Calculated properties

According to PBEsol ΔSCF on r2SCAN+rVV10 geometries, a surface Zr atom (bonded to 6 O, and to O of the adsorbate; 1.3 Å below the adsorbate-free surface's top heavy atom) beside the adsorbed product of the step O-Hf(NEtMe)3* + H2O → O-Hf(NEtMe)2(OH)* + HNEtMe (earlier: Hf(NEtMe)4 binds at O-H and loses NEtMe as HNEtMe) on hydroxylated (-111) face of monoclinic-phase ZrO2 bearing 4.5 bridging OH groups per square nanometer (coverage 0.75 per nm²) (remark: its lab check passed, but had no case like this; the product may have lower forms; less sure, as electrons probably drifted into a level that the hole pulls down; less sure for a transition metal in a compound) has a Zr 3d5/2 CLS relative to the substrate component of 0.27 eV. At the HSE06 ΔSCF on r2SCAN+rVV10 geometries level, a Zr atom (in C9H17N2Zr; bonded to 2 N and 5 C, and to 2 N of the surface) of the adsorbed product of the step N-H* + ZrCp(NMe2)3 → N-Zr(C5H5)(NMe2)2* + HNMe2 on (10-10) surface of AlN with one NH2 group bound to each outermost aluminum atom and one hydrogen atom to each outermost nitrogen atom (coverage 1.08 per nm²) (remark: not checked against measurements; the product may have lower forms; less sure for a transition metal in a compound) shows a Zr 3d5/2 core-level shift (CLS) vs. gas-phase CpZr(NMe2)3 Zr bonded to 3 N and 5 C of -1.07 eV. At the HSE06 ΔSCF on r2SCAN+rVV10 geometries level, a Zr atom (in C9H17N2Zr; bonded to 2 N and 5 C, and to 2 O of the surface) of the adsorbed product of the step O-H* + ZrCp(NMe2)3 → O-Zr(C5H5)(NMe2)2* + HNMe2 on hydroxylated m-HfO2(-111) with terminal and bridging OH coverages of 2.3 and 2.3 nm⁻² (coverage 0.76 per nm²) (remark: not checked against measurements; the product may have lower forms; less sure for a transition metal in a compound) shows a Zr 3d5/2 core-level shift (CLS) vs. gas-phase CpZr(NMe2)3 Zr bonded to 3 N and 5 C of 0.67 eV. According to HSE06 ΔSCF on r2SCAN+rVV10 geometries, a Zr atom (bonded to 4 N, and to 2 Si of the surface) of intact adsorbed Zr(NEtMe)4 on pristine p(2×2)-reconstructed Si(100) with buckled dimers (coverage 0.42 per nm²) (remark: not checked against measurements; partly dissociated, with a bond stretched by over 18%; less sure, as electrons probably drifted into a level that the hole pulls down; less sure for a transition metal in a compound) has a core-level Zr 3d5/2 binding-energy shift (relative to Zr bonded to 4 N in gaseous Zr(NEtMe)4) of 0.74 eV. According to HSE06 ΔSCF on r2SCAN+rVV10 geometries, a Zr atom (in C9H17N2Zr; bonded to 2 N and 5 C, and to Si of the surface) of the adsorbed product of the step Si-H* + ZrCp(NMe2)3 → Si-Zr(C5H5)(NMe2)2* + HNMe2 on H-terminated Si0.5Ge0.5(100)-(2×1) (one H per dimer atom) (coverage 0.82 per nm²) (remark: not checked against measurements; one random arrangement of the alloy; the product may have lower forms; less sure for a transition metal in a compound) has a Zr 3d5/2 core-level shift (CLS) vs. gas-phase CpZr(NMe2)3 Zr bonded to 3 N and 5 C of -0.35 eV. According to r2SCAN ΔSCF on r2SCAN+rVV10 geometries, a Zr atom (in C4H12N2Zr; bonded to 2 N, and to 3 O of the surface) of the adsorbed product of the step O-H* + O-Zr(NMe2)3* → (O)2Zr(NMe2)2* + HNMe2 (earlier: Zr(NMe2)4 binds at O-H and loses NMe2 as HNMe2) on hydroxylated (0001) slab of hexagonal La2O3 (OH coverage: 10.0 nm⁻²) (coverage 0.83 per nm²) (remark: not checked against measurements; one of several forms of this termination; the surface is metastable, as it has a lower form; the product may have lower forms; a little less sure, as it converged slowly; less sure for a transition metal in a compound) has a Zr 3d5/2 chemical shift relative to Zr bonded to 4 N in gaseous Zr(N(CH3)2)4 of -1.50 eV and a final-state (screening) part of the Zr 3d5/2 shift (relative to Zr bonded to 4 N in gaseous Zr(NMe2)4) of -0.63 eV.